{"formula": "Ga3ZnY", "sg": "I4mm, no. 107", "case": "(100) surface, t_film = 8.3 Å", "xc": "r²SCAN", "work function [eV]": 4.25}
{"formula": "Rh2B", "sg": "Pnma, no. 62", "case": "(010) surface, t_film = 5.7 Å", "xc": "HISS+SOC", "work function [eV]": 4.94}
{"formula": "CoPt3", "sg": "R-3m", "case": "(11-20) surface, 8.2 Å film", "xc": "HSE12s", "work function [eV]": 4.75}
{"formula": "Mg3ZnIn", "sg": "C2/m", "case": "(100) surface, 10.0 Å film", "xc": "PBEsol", "work function [eV]": 3.55}
{"formula": "Ga2CuBa", "sg": "Cmcm, no. 63", "case": "(001) surface, t_film = 10.6 Å", "xc": "PBEsol", "work function [eV]": 3.56}
{"formula": "V2MnPd8", "case": "(100) film, about 13 Å thick (on the ordered crystal's own axes), with Ag for the outermost Pd", "xc": "HSE12s", "remark": "doubtful", "work function [eV]": 3.74}
{"formula": "AlPt2CaSi", "sg": "P4/nmm, no. 129", "case": "(100) surface, t_film = 8.3 Å", "xc": "HSE06", "work function [eV]": 3.96}
{"formula": "RuO2", "sg": "P42/mnm, no. 136", "case": "(100) surface, t_film = 8.9 Å", "xc": "PBEsol", "work function [eV]": 5.66, "experiment": "RuO2 (P42/mnm): work function 5 eV (approximate, electrode)"}
{"formula": "AlCu6", "sg": "R-3m, no. 166", "case": "(11-20) surface, t_film = 5.2 Å", "xc": "HSE06", "remark": "doubtful", "work function [eV]": 4.16}
{"formula": "TaSiTe", "sg": "P4/nmm, no. 129", "case": "atomically thin sheet, 2-layer-thick film", "xc": "r2SCAN+D3(BJ)", "work function [eV]": 4.26}
{"formula": "Zn2Cu4Ca", "case": "(101)-oriented film, film thickness ~8 Å, plane indexed on the ordered lattice", "xc": "LDA", "work function [eV]": 4.67}
{"formula": "VCu2S4", "sg": "P-42m, no. 111", "case": "atomically thin sheet, 1L", "xc": "optB86b-vdW", "work function [eV]": 6.09}
{"formula": "ZrGa2Al3", "case": "(001) film, about 12 Å thick (on the ordered crystal's own axes), with Zn for the outermost Al", "xc": "PBEsol", "work function [eV]": 4.42}
{"formula": "Ti3TaNb", "case": "(110) film, about 10 Å thick (on the ordered crystal's own axes), with V for the outermost Nb", "xc": "PBEsol", "work function [eV]": 3.66}
{"formula": "NiSrSi", "sg": "P213, no. 198", "case": "(001) surface, t_film = 9.4 Å", "xc": "HSEsol", "work function [eV]": 3.15}
{"formula": "Ir7Rh2", "sg": "P-31m", "case": "(0001) surface, 13.2 Å film", "xc": "PBEsol", "work function [eV]": 5.61}
{"formula": "CoScGe", "sg": "P-62m, no. 189", "case": "(10-10) surface, t_film = 22.0 Å", "xc": "HSE12s", "work function [eV]": 3.47}
{"formula": "Mn4WTi5", "sg": "P4/mmm, no. 123", "case": "(110) surface, t_film = 4.2 Å", "xc": "PBEsol", "work function [eV]": 4.07}
{"formula": "InY3Mg2", "sg": "P-3m1, no. 164", "case": "(11-20) surface, t_film = 10.6 Å", "xc": "rev-vdW-DF2", "work function [eV]": 3.83}
{"formula": "Ga2Co3Ge2", "sg": "Immm, no. 71", "case": "(100) surface, t_film = 7.8 Å", "xc": "optB88-vdW", "work function [eV]": 4.84}
{"formula": "MoSi2", "sg": "Pnma", "case": "(001) surface, 12.5 Å film", "xc": "LDA", "work function [eV]": 4.03, "experiment": "MoSi2 (I4/mmm): work function 4.73 eV"}
{"formula": "MgHfZn", "sg": "P4/nmm", "case": "(100) surface, 9.6 Å film", "xc": "BEEF-vdW", "work function [eV]": 3.76}
{"formula": "Cu5CoTi6", "sg": "C2/m, no. 12", "case": "(001) surface, t_film = 18.9 Å", "xc": "PBEsol", "work function [eV]": 4.03}
{"formula": "Ga3CoZr2", "case": "(10-10)-oriented film, thickness t ≈ 9 Å (ordered-cell indices), Sn substitution at the outermost Ga sites", "xc": "PBEsol", "work function [eV]": 3.82}
{"formula": "IrPd3As8", "sg": "R-3", "case": "(0001) surface, 10.4 Å film", "xc": "HISS", "work function [eV]": 5.01}
{"formula": "PtHf3S8", "case": "neutral missing Hf atom (V_Hf) (site 1 of 2) in a sheet, 36-atom supercell", "xc": "r²SCAN", "work function [eV]": 6.58}
{"formula": "Cr6ZrGe6", "sg": "P6/mmm, no. 191", "case": "(10-11) surface, t_film = 3.8 Å", "xc": "r2SCAN+rVV10", "work function [eV]": 4.69}
{"formula": "CuAg9", "sg": "P4/m, no. 83", "case": "(110) surface, t_film = 9.0 Å", "xc": "r2SCAN+SOC", "remark": "doubtful: the cell, or its vacuum, may be too small for this result", "work function [eV]": 4.18}
{"formula": "W3V", "sg": "Fm-3m, no. 225", "case": "(110) surface, t_film = 8.8 Å", "xc": "LDA", "work function [eV]": 4.63}
{"formula": "Ti2TaCu6", "sg": "P6/mmm", "case": "(10-10) surface, 12.6 Å film", "xc": "SG4", "work function [eV]": 4.56}
{"formula": "YCu2Ga2", "sg": "P4/nmm", "case": "(100) surface, 6.1 Å film", "xc": "mBEEF", "work function [eV]": 4.03}
{"formula": "Sr2CaAg6", "sg": "P6/mmm", "case": "(10-10) surface, 21.2 Å film", "xc": "r²SCAN", "work function [eV]": 3.32}